Simulation summary

initially bare Rh(111), after adsorbing 12.1 N per nm² (0.75 nm² cell) was studied in r2SCAN+rVV10 (remark: a rebuilt layer, which a real surface needn't reach; from a provisional projection; r2SCAN+rVV10's magnetism here may be an artefact), where its mean N-Rh ICOHP (added N bonded to 3 Rh) equals -4.93 eV and its mean N-Rh bond order ICOBI (added N bonded to 3 Rh) equals 0.74.